Computed values

SCAN+rVV10 gives orthorhombic IrF₄ [Fdd2, no. 43] (at 5 GPa) a theoretical VBM–CBM gap of 0.5 eV.
r2SCAN gives PuIr3B2 [P6/mmm] (+1.6% biaxial strain in the (0001) plane) a DOS near E_F (about ±0.2 eV) of 0.364 states/eV per atom, a degree of spin polarisation around E_F of 57.61 %, a largest local spin magnetic moment μ_spin of 4.949 μB, an E(ε) − E(0) of 10.42 meV atom⁻¹ and a mean biaxial stress (tension positive) of 7.596 GPa.